Pt3Sn2S3Se7 in P3m1, No. 156, point defect v(Se)^{0} (site 4 of 7), 45 atoms/cell by LDA → N(E) within ~0.4 eV of E_F 0.198 states/eV per atom
Pt2SrB in P3212, No. 153, point defect Al(B), 1 in every 9 substituted by r2SCAN → N(E) within ~0.4 eV of E_F 0.341 states/eV per atom
Al3Zn4AgY2 in P-4m2, No. 115 by HSE06 (remark: doubtful) → N(E) within ~0.4 eV of E_F 0.310 states/eV per atom
Au2Cu2Sn3Bi in P3m1, neutral Sn-on-Au antisite (next to 3 Bi, 2 Cu and 3 Sn), 32-atom cell by r2SCAN+rVV10 → N(E) within ~0.4 eV of E_F 0.390 states/eV per atom
OsCdF6 in R-3, No. 148, point defect v(F)^{0}, 32 atoms/cell by r2SCAN+rVV10 (remark: doubtful: the cells may differ in a second way, such as a distortion that only some of them made, so their differences needn't come from the stated change) → N(E) within ~0.4 eV of E_F 0.126 states/eV per atom
Ir3Ca5O12 in P-62m, No. 189 by r2SCAN → N(E) within ~0.4 eV of E_F 0.499 states/eV per atom
GaCoRhMn in F-43m, No. 216 by PBEsol → N(E) within ~0.4 eV of E_F 0.607 states/eV per atom, spin polarization near the Fermi level 66.21 %, largest atomic spin magnetic moment 3.038 μB
FeMn2B2 in P4/mbm, No. 127 by r2SCAN → N(E) within ~0.4 eV of E_F 0.485 states/eV per atom, spin polarization near the Fermi level 34.91 %, largest atomic spin magnetic moment 2.452 μB
Ag8In2Sn in P-1, neutral In vacancy, 33-atom cell by HSEsol → N(E) within ~0.4 eV of E_F 0.248 states/eV per atom
La8As4PSe3 in R-3m, No. 166, point defect v(As)^{0} (site 1 of 2), 32 atoms/cell by HSE06 → N(E) within ~0.4 eV of E_F 0.360 states/eV per atom
CuCoFe2N in P4/mmm, No. 123, point defect C(N), 1 in every 8 substituted by r2SCAN → N(E) within ~0.4 eV of E_F 0.754 states/eV per atom, spin polarization near the Fermi level -63.50 %, total magnetization of the cell 51.42 μB, largest atomic spin magnetic moment 2.575 μB
Al2V3C in P4132, No. 213, point defect B(C), with 25% boron by r2SCAN → N(E) within ~0.4 eV of E_F 0.485 states/eV per atom
Ga3AlP2As2 in I4/mmm, No. 139 by PBEsol → N(E) within ~0.4 eV of E_F 0.467 states/eV per atom
Cu4LaCa2Si4 in Immm, No. 71, point defect v(Cu)^{0} (4-fold site), 33 atoms/cell by HISS → N(E) within ~0.4 eV of E_F 0.337 states/eV per atom
Ga3Pd2RhMg3 in P-62m, No. 189, point defect In(Mg), 1 in every 9 substituted by r2SCAN → N(E) within ~0.4 eV of E_F 0.379 states/eV per atom
SnS in Amm2, No. 38, point defect P(S) (4-fold site), 1 in every 12 substituted by rVV10 → N(E) within ~0.4 eV of E_F 0.281 states/eV per atom